Computed values

Compound	Symmetry	Case	Theory	Remark	Result
guanajuatite (bismuth selenide)	-	vanadium incorporated on the bismuth sublattice	the study of a defect (r²SCAN+rVV10, against HSE06's band edges)	-	defect's formation energy in mid-gap, under the growth that favours it 1.10 eV; defect's formation energy in mid-gap on its cheapest site, under the growth that favours it 1.10 eV
Ga11AlSi36C36N12	Cm	-	DFT-r2SCAN	-	formation energy -0.41 eV per atom
LiLaN	P4/nmm	-	DFT-r2SCAN	-	bulk modulus 52 GPa
La2MgAl3	R-3m	(10-11) surface	r²SCAN+rVV10	-	surface energy 1.30 J/m²
CuAlP2S6	R3	-	DFT-HSE06	-	calculated band gap 3.25 eV
Fe5Al4Si	C2/m	(113) surface	DFT-r2SCAN	-	surface energy 1.63 J/m²
Ga4Al2O9	P-3c1	-	r²SCAN+rVV10	-	formation energy -2.54 eV per atom
Ti6N5	C2/m	-	DFT-r2SCAN	the magnetic order is undecided	magnetic moment 0.03 μB per atom
AgZn2BO4	I-42m	-	a learned potential, on slabs that it relaxed and DFT didn't	-	mean surface energy of the equilibrium shape, from slabs that a learned potential relaxed and DFT didn't 1.097 J/m²; share of the equilibrium shape on its main form of face, from slabs that a learned potential relaxed and DFT didn't 39 %; flatness of the equilibrium shape, from slabs that a learned potential relaxed and DFT didn't 1.09; elongation of the equilibrium shape, from slabs that a learned potential relaxed and DFT didn't 1; sphericity of the equilibrium shape, from slabs that a learned potential relaxed and DFT didn't 0.92
Cs2Sn3I8	C2/m	-	DFT-HSE06	-	calculated least direct gap 2.91 eV; calculated band gap with spin-orbit coupling 2.54 eV; density 4.13 g/cm³; energy above competing phases 26 meV/atom
ThAsTe	P4/nmm	-	r²SCAN+rVV10	-	bulk modulus 81 GPa
Rh2Bi3(11-20)	P6_3/mmc	-	DFT-r2SCAN	-	surface energy 0.62 J/m²